formula & symmetry & system & theory & remark & result \\
\hline
K3NaTh2O6 & C2/c & barium on the potassium site, 8f site at (0.23, 0.08, 0.5) & r2SCAN with HSE06 band edges & further charges may be stable & unpaired electron number in the q = +1 state 0.00; unpaired electron number in the q = 0 state 1 \\
AgZn2GaSe4 & Pm & (100) surface, ending in half a plane of Ag over Se & r2SCAN meta-GGA & - & workfunction 4.14 eV \\